{"formula": "clean Cu(111)", "case": "surface Cu atom (bonded to 9 Cu, and to O of the adsorbate; 0.1 Å above the adsorbate-free surface's top heavy atom) beside intact adsorbed HCOOH, surface coverage 1.14 nm⁻²", "xc": "r2SCAN ΔSCF on r2SCAN+rVV10 geometries", "Cu 2p3/2 core-electron binding energy (CEBE) from EF on a scale anchored to one measured line [eV]": 932.45, "Cu 2p3/2 binding energy shift relative to the substrate peak [eV]": -0.35, "initial-state contribution to the Cu 2p3/2 core-level shift relative to the substrate peak [eV]": -0.31, "final-state component of the Cu 2p3/2 CLS (referenced to the substrate line) [eV]": -0.04}